Calculated properties

α-cristobalite SiO2(101) with 4.9 single silanols per nm², band of the Si-O stretch of O bonded to Ru and Si (one mode per cell) at the reacting site before the step O-Ru(C5H5)* + H2O + H2O → O-Ru(OH)* + CpH + H2O (earlier: RuCp2 binds at O-H and loses Cp as CpH), 1.6 nm² cell
functional: r2SCAN+rVV10
remark: not checked against measurements
infrared intensity (per cell, field normal to the surface): 260 km/mol